DFT results

PBE gives C3 Ge3 Nb1 Si5 (space group P3m1) (biaxially strained by +3.6% in the (0001) plane, cell otherwise fixed) a theoretical band gap of 0.0 eV.